Simulation summary

oxygen-vacancy–hydrogen complex near the interface of a-Al₂O₃-capped β-Ga₂O₃(2̄01), 3.3 Å from interface 1 on the β-Ga₂O₃ side by r2SCAN (remark: one site in one model; a metastable level in HSE06; the passivant doesn't stay bonded at the defect; the same calculation in HSE06 missed its lab check) => ε(+3/+2) − E_VBM(β-Ga₂O₃) 2.12 eV, ε(+2/+1) − E_VBM(β-Ga₂O₃) 0.38 eV